Simulation summary

HfPtNiZn in I-4m2, tetragonal was studied in HSE, where its density of states within about 0.4 eV of the Fermi level equals 0.299 states/eV per atom.
The (001) surface plane of B20 chromium monogermanide (9.4-Å-thick slab) was studied in DFT-LDA (remark: doubtful: it includes the strain energy of another functional's geometry), where its surface energy equals 1.9 J/m².
As substituting for vanadium in A15 V3Pd in Pm-3n, cubic (sublattice concentration 1/24) was studied in GGA-PBEsol, where its substitution energy equals -0.4 eV.
Within PET-OMat-S (machine-learned potential), Nb8Cu3NiAl12 in R-3m is found to have a volume of 15 Å³ per atom.